DFT results

SevenNet-0 (machine-learned potential) gives Si4 Ta1 W1 Zr2 [Pm, no. 6] a lowest optical phonon frequency at Γ (imaginary shown as negative) of 85.38 cm^-1. r2SCAN gives Zn3InAlO6 [R3m] (+1% uniaxial strain along [0001]) a lowest optical phonon frequency at Γ (imaginary shown as negative) of 55.39 cm^-1. PBEsol predicts that YScInN3 [I4mm] (+2% biaxial strain in the (100) plane) has a lowest optical phonon frequency at Γ (imaginary shown as negative) of 54.48 cm^-1. PBE gives Ba2 Bi1 O6 Ta1 [Pmm2, no. 25] a lowest optical phonon frequency at Γ (imaginary shown as negative) of -29.91 cm^-1, a one-third of the trace of the high-frequency dielectric tensor of 4.617 and a polarization-averaged long-wavelength refractive index of 2.149. PBEsol predicts that Co2 Ru1 Si1 [Fm3̄m, no. 225] has a lowest optical phonon frequency at Γ (imaginary shown as negative) of 173.6 cm^-1. PET-OMat-S (machine-learned potential) gives Bi2 Sc3 V3 [Amm2, no. 38] a lowest optical phonon frequency at Γ (imaginary shown as negative) of 35.49 cm^-1. SevenNet-0 (machine-learned potential) gives lanthanum scandate [P3m1, no. 156] a lowest optical phonon frequency at Γ (imaginary shown as negative) of 118.0 cm^-1. Stillinger-Weber (force field) predicts that Cd1 Se1 Te1 Zn1 [R3m, no. 160] has a lowest optical phonon frequency at Γ (imaginary shown as negative) of 69.00 cm^-1.